DFT results

Calculations on hafnium aluminum lanthanum oxide glass (Hf₀.₅₁Al₀.₃₄La₀.₁₅O₁.₇₅₅) with r²SCAN with HSE06's shift (remark: a learned potential made the glass) yield a computed Tauc gap of 5.74 eV and a refractive index at 633 nm of 1.970.
Calculations on melt-quenched amorphous (In2O3)0.786(SiO2)0.107(SnO2)0.107 with r²SCAN with HSE06's shift (remark: a learned potential made the glass) yield a refractive index at 633 nm of 2.090.
With r2SCAN meta-GGA, we obtain for melt-quenched amorphous Si0.57B0.3Ca0.13O0.623N0.731 (remark: a learned potential made the glass) a static dielectric constant of 7.53.
Calculations on melt-quenched amorphous (TiO2)0.339(Y2O3)0.17(ZrO2)0.292(SiO2)0.199 with r²SCAN with HSE06's shift (remark: a learned potential made the glass) yield a computed Tauc gap of 4.55 eV and a refractive index at 633 nm of 2.062.
With r²SCAN with HSE06's shift, we obtain for melt-quenched amorphous Ge15As35Se50 (remark: a learned potential made the glass; this method failed a lab check: Tauc gap, between like materials) a computed Tauc gap of 1.40 eV.
With r2SCAN meta-GGA, we obtain for melt-quenched amorphous (HfO2)0.35(ZrO2)0.32(SiO2)0.17(BaO)0.16 (remark: a learned potential made the glass) a static dielectric constant of 16.1.
Calculations on melt-quenched amorphous Si0.66Ca0.34O1.228N0.288 with r2SCAN meta-GGA (remark: a learned potential made the glass) yield a static dielectric constant of 8.47.
Calculations on melt-quenched amorphous (Nb2O5)0.55(BaO)0.45 with r²SCAN+rVV10 (remark: a learned potential made the glass) yield a density of 4.707 g/cm³, a Young's modulus of 57.1 GPa, a mean coordination of the cations of 6.33, a mean bond length of 2.285 Å and a formation energy of -3.03 eV/atom.